formula, symmetry, system, method, remark, result
magnesium gallium selenide, "R-3m, No. 166", -, r2SCAN+rVV10, -, formation energy -0.91 eV per atom
BaCa3Se4, P4/mmm, at 2 GPa, TM, -, volume 27.6 Å³ per atom
Al₃N₂As, "P3m1, No. 156", -, SevenNet-l3i5 (machine-learned potential), doubtful: it relaxed to a cell whose proportions differ from the given one's by over 8%, volume 13.3 Å³ per atom
NiSn, P6/mmm, -, DFT (LDA), -, density of states within about 0.2 eV of the Fermi level 0.639 states/eV per atom